{"formula": "bare TiO₂(110) in the rutile structure", "case": "ordered monolayer of the carboxylic acid C11H5F17O2 (R-COOH → RCOO* + H*, R = 1H,1H,2H,2H-perfluorodecyl, H* on a surface anion), coverage 2.61 molecules nm⁻², 1 per surface cell", "xc": "optB88-vdW on rev-vdW-DF2 geometries", "remark": "this kind of calculation missed its lab check; sensitive to the slab's thickness; such changes were mostly too negative", "work function change upon coating (vacuum level shift, no band bending) [eV]": -0.20}
{"formula": "bare (101̄0)-oriented AlN surface", "case": "ordered monolayer of the sulfonic acid C18H38O3S (R-SO3H → RSO3* + H*, R = octadecyl, H* on a surface anion), coverage 2.59 molecules nm⁻², 2 per surface cell", "xc": "r2SCAN+rVV10 on rev-vdW-DF2 geometries", "remark": "this kind of calculation missed its lab check; such changes were mostly too negative", "work function change upon coating (vacuum level shift, no band bending) [eV]": -0.27}
{"formula": "clean rhodium (111) surface", "case": "ordered monolayer of the alcohol C8H18O (R-OH → RO* + ½ H2, R = octyl), coverage 5.36 molecules nm⁻², 1 per surface cell", "xc": "optB88-vdW on rev-vdW-DF2 geometries", "remark": "this kind of calculation missed its lab check; such changes were mostly too negative; noisy by about 0.05 eV", "work function shift ΔΦ on coating [eV]": -1.61}
{"formula": "clean aluminum (111) surface", "case": "ordered monolayer of the phosphonic acid C11H26NO3P (R-PO(OH)2 → RPO3H* + ½ H2, R = 11-aminoundecyl), coverage 3.63 molecules nm⁻², 1 per surface cell", "xc": "BEEF-vdW on rev-vdW-DF2 geometries", "remark": "this kind of calculation missed its lab check; such changes were mostly too negative; a thicker slab binds a little more weakly", "work function shift ΔΦ on coating [eV]": -2.25}